Calculated properties

r2SCAN meta-GGA run on wurtzite GaN [P63mc], Ge on Ga's site next to interstitial H, net spin 1 μB at charge +1 and 0 μB at charge 0, in a metastable form at charge +1 (remark: one charge is never the lowest (negative U); the pair isn't bound at some charges; such energies were too low in their lab check) finished: vertical photoluminescence energy for electron capture at charge +1 = 0.47 eV, vertical photoionization energy for hole emission from charge state +1 = 1.89 eV
HSE06 hybrid DFT run on N on O's site in amorphous InGaZnO4, mean over 3 sites with 3 In + 1 Ga around the replaced O (remark: a learned potential made the glass; not checked against measurements, and a related check on crystals missed) finished: ΔE for filling V_O with ½N2 (q = 0 → -1, E_F = E_CBM, negative if favorable) = 0.10 eV, ΔE for filling V_O with ½N2 (q = +2 → -1, E_F = E_CBM, negative if favorable) = 0.18 eV
scalar-relativistic LDA run on Pd + Tl system (two neutral atoms in free space), lowest-lying state found, unrestricted orbitals (remark: unlike r2SCAN's) finished: net unpaired electron count at an internuclear distance of 0.5 Å = 3
r2SCAN-D4//ωB97X-D3(BJ) run on MoO2Cl2 + H2O2 → MoO2(OOH)Cl + HCl (gas-phase protonolysis) (remark: the same calculation in ωB97M-V missed its lab check on activation energies) finished: ΔH‡(298 K) relative to separated reactants on the singlet surface = 22.0 kJ/mol
HSE06-D3(BJ)//r2SCAN+rVV10 run on α-AlF3(11-20) surface, reaction Al(CH3)2* + F* + Al(CH3)3(g) → Al(CH3)3* + AlF(CH3)2(g) at a top Al atom (originally bonded to 5 F), surface unit cell of 1.39 nm² (remark: not checked against measurements; a state may be metastable; includes a rearrangement of the surface) finished: ΔE of ligand uptake = 0.43 eV
rev-vdW-DF2 run on reaction Rh(hfac)(CO)2(g) + 15/2 H2O2(g) → Rh(s) + 2 CF2O(g) + 5 CO2(g) + 7 H2O(g) + 2 HF(g), hfac: hexafluoroacetylacetonate (remark: this method missed its lab check, putting depositions too far uphill) finished: reaction energy without zero-point or thermal corrections = -24.46 eV, thermodynamic driving force as ΔG of reaction at 200 °C, each gas at 1 bar = -29.73 eV, thermodynamic driving force as ΔG of reaction at 300 °C, each gas at 1 bar = -30.77 eV, thermodynamic driving force as ΔG of reaction at 400 °C, each gas at 1 bar = -31.78 eV
PBEsol on r2SCAN+rVV10 geometries run on unsupported 6-cation-layer HfO2 (101) slab cleaved from the tetragonal P42/nmc phase, orientation given for a 3.6 × 3.6 × 5.2 Å bulk cell, uncapped, yttrium doping in the second cation plane, 2 Y in place of Hf with 1 oxygen vacancy per 45 Å² cell (remark: not checked against measurements; the doped film is only metastable) finished: energy of solution of cubic bixbyite Y2O3 with formation of monoclinic HfO2 = -0.671 eV per Y, Δ(E_vac,near − E_vac,far) on doping (faces near to and far from the dopants) = -1.05 eV
RPBE//PBE0-D3(BJ) run on gas-phase reaction BH2OC(CF3)(CHC(CF3)(O)) → BOC(CF3)(CHC(CF3)(O)) + H2 (remark: not checked against measurements) finished: molar reaction enthalpy at 298 K = 191.0 kJ/mol